First-principles data

crystal; symmetry; system; theory; remark; result
CuSSe; Pca2_1; (100) face, 6.0 Å film; PBE; -; "nearest-neighbor distance averaged over all atoms 2.289 Å; separation of the film's two opposite outermost atomic planes 4.356 Å; minimum distance between any two atoms 2.244 Å"
O3Sc2; R-3c; (0001) face, 7.1 Å film; PBEsol; -; "nearest-neighbor distance averaged over all atoms 2.025 Å; separation of the film's two opposite outermost atomic planes 4.605 Å; minimum distance between any two atoms 1.954 Å"
Zr2TiS3Se3; R3; sheet, 1 layer; PBE+D3(BJ); -; "nearest-neighbor distance averaged over all atoms 2.513 Å; vertical height h between the lowest and highest atoms 3.021 Å; unit cell dimension a 6.270 Å"
rosiaite-type CaO6Sb2; -; (11-20) face, 7.9 Å film; PBEsol; -; "nearest-neighbor distance averaged over all atoms 1.994 Å; separation of the film's two opposite outermost atomic planes 7.234 Å; minimum distance between any two atoms 1.869 Å"
cubic InN; -; (110) face, 16.1 Å film; r2SCAN; -; "nearest-neighbor distance averaged over all atoms 2.139 Å; separation of the film's two opposite outermost atomic planes 14.24 Å; minimum distance between any two atoms 2.063 Å"
ordered AlSe0.5S0.5; -; freestanding sheet; PBE; -; "nearest-neighbor distance averaged over all atoms 2.377 Å; vertical height h between the lowest and highest atoms 5.053 Å; unit cell dimension a 3.679 Å; average bond length from Al to its 4 closest atoms 2.449 Å"
CaWO4; I41/a; (001) surface, 11.5 Å film; PBE; -; "nearest-neighbor distance averaged over all atoms 1.906 Å; separation of the film's two opposite outermost atomic planes 10.56 Å; minimum distance between any two atoms 1.781 Å"
AlCScTe; R3m; (11-20) face, 7.6 Å film; PBEsol; -; "nearest-neighbor distance averaged over all atoms 2.112 Å; separation of the film's two opposite outermost atomic planes 6.797 Å; minimum distance between any two atoms 1.847 Å"
Pt2GeSi; P21/m; (010) surface, 7.4 Å film; PBE; -; "nearest-neighbor distance averaged over all atoms 2.421 Å; separation of the film's two opposite outermost atomic planes 5.928 Å; minimum distance between any two atoms 2.374 Å"
Cu5Ni; P4/mmm; (110) face, 3.6 Å film; PBEsol; -; "nearest-neighbor distance averaged over all atoms 2.424 Å; separation of the film's two opposite outermost atomic planes 1.744 Å; minimum distance between any two atoms 2.367 Å"
Ti; Fm-3m; (110) face, 5.7 Å film; PBEsol; -; "nearest-neighbor distance averaged over all atoms 2.693 Å; separation of the film's two opposite outermost atomic planes 4.047 Å; minimum distance between any two atoms 2.693 Å"
Sr2HfZrO6; I4/m; (100) surface, 5.7 Å film; PBEsol; -; "nearest-neighbor distance averaged over all atoms 2.080 Å; separation of the film's two opposite outermost atomic planes 4.710 Å; minimum distance between any two atoms 1.912 Å"
AlGaO3; R-3; (0001) face, 17.7 Å film; PBEsol; -; "nearest-neighbor distance averaged over all atoms 1.868 Å; separation of the film's two opposite outermost atomic planes 15.73 Å; minimum distance between any two atoms 1.775 Å"
orpiment (As2S3); -; freestanding sheet, 1 layer; r2SCAN+D3(BJ); -; "nearest-neighbor distance averaged over all atoms 2.264 Å; vertical height h between the lowest and highest atoms 2.535 Å; unit cell dimension a 4.488 Å; lattice parameter b 11.18 Å"
CoAg; P-6m2; (11-20) surface, 6.8 Å film; PBE; -; "nearest-neighbor distance averaged over all atoms 2.487 Å; separation of the film's two opposite outermost atomic planes 5.840 Å; minimum distance between any two atoms 2.229 Å"
Se; Pbam; (110) face, 10.9 Å film; PBEsol; doubtful: differences from other cells or methods may come from unequal k-meshes, smearings or other settings; "nearest-neighbor distance averaged over all atoms 2.407 Å; separation of the film's two opposite outermost atomic planes 9.514 Å; minimum distance between any two atoms 2.382 Å"